Crystal	Symmetry	System	Functional	Result
MgPbO2	P4mm	-	HSE06@PBE	computed direct band gap 3.236 eV
Sn3Si3C4Ge2	P3m1	-	PET-MAD-S 1.6 (machine-learned potential)	C11 186.8 GPa; C12 76.07 GPa; C13 48.43 GPa; C33 174.5 GPa; C44 -20.27 GPa
TiPdCo2Si4	Pm	at 8 GPa	PBE	DOS within ~0.2 eV of EF 0.553 states/eV per atom
PtZnSb2	P-3m1	-	LDA	ΔHf -0.3 eV/atom
Nb2WMoS8	Pmm2	+3% biaxial strain in the (010) plane, other dimensions held	LDA	DOS within ~0.4 eV of EF 0.411 states/eV per atom
HfTeF2	P4/mmm	-1% biaxial strain in the (001) plane	PET-MAD-S 1.6 (machine-learned potential)	lowest optical phonon frequency at Γ (imaginary shown as negative) 25.34 cm-1
Hg2SeTe	P3m1	-	PBEsol	V/N 32 Å3/atom
CdSc2O4	Fd-3m	on the lattice of CdIn2O4	PBE	average nearest-neighbor distance 2.201 angstrom; avg. NN distance at the Sc site (6 neighbors) 2.185 angstrom